First-principles data

At the PBEsol level, palladium-site indium in high-pressure cubic palladium difluoride (site fraction 1/8) shows a substitution energy of -3.82 eV.
At the r²SCAN+SOC level, titanium-site zirconium in titanium palladium telluride TiPdTe₄ (space group No. 164) (site fraction 1/4) (remark: doubtful: it includes the strain energy of another functional's geometry) shows a substitution energy of -0.69 eV.
According to optB88-vdW, scandium-site tungsten in ScAg₃Zn₂ intermetallic (space group No. 194) (site fraction 1/6) (remark: doubtful: it includes the strain energy of another functional's geometry) has a substitution energy of 3.59 eV.
According to r²SCAN, sulfur-site arsenic (site 1 of 2) in Cu₂CdSiS₃Te (space group No. 8) (site fraction 1/12) has a substitution energy of 1.56 eV.
According to r²SCAN+rVV10, aluminum-site hafnium in monoclinic aluminum orthoniobate (space group No. 12) (site fraction 1/6) (remark: doubtful: it includes the strain energy of another functional's geometry) has a substitution energy of 0.21 eV.
At the PBEsol level, platinum-site niobium (site 3 of 3) in tetragonal Pt₃Al (space group No. 127) (site fraction 1/24) shows a substitution energy of -0.68 eV.
At the r²SCAN+SOC level, germanium-site tin in Sr₂AlGeAs (space group No. 2) (site fraction 1/6) (remark: doubtful: it includes the strain energy of another functional's geometry) shows a substitution energy of -0.14 eV.
At the r²SCAN level, aluminum-site indium (next to 4 Al and 8 Ta) in Ta₅Al₃ intermetallic (space group No. 65) (site fraction 1/12) shows a substitution energy of 0.93 eV.
At the r²SCAN level, tantalum-site tungsten (site 2 of 2) in hafnium tantalum niobium carbide HfTaNbC₃ (space group No. 99) (site fraction 1/8) shows a substitution energy of 1.90 eV.
According to r²SCAN, Mn substituting for Ta in TiTaRuCo (space group Pmmm) (1 in 8) has a substitution energy of -0.20 eV.
According to r²SCAN, Si substituting for Ga in CdGa2O4 (space group P-42m) (1 in 8) (remark: doubtful) has a substitution energy of -2.05 eV.
According to TPSS, aluminum-site cadmium in barium silver aluminum hydride BaAgAlH₆ (space group No. 216) (site fraction 1/4) (remark: doubtful: it includes the strain energy of another functional's geometry) has a substitution energy of 1.86 eV.
At the LAK level, silver-site lead in lithium silver gallium sulfide LiAgGa₂S₄ (space group No. 82) (site fraction 1/4) (remark: doubtful: it includes the strain energy of another functional's geometry) shows a substitution energy of 2.21 eV.
According to PBEsol, tantalum-site sodium in gamma′-TaCo₃ (site fraction 1/8) has a substitution energy of 5.09 eV.
According to PBEsol, indium-site cadmium in yttrium indium oxide Y₃InO (space group No. 221) (site fraction 1/8) has a substitution energy of 0.38 eV.
At the r²SCAN level, zinc-site aluminum (site 1 of 3) in magnesium zinc sulfide MgZn₃S₄ (space group No. 8) (site fraction 1/12) shows a substitution energy of 1.35 eV.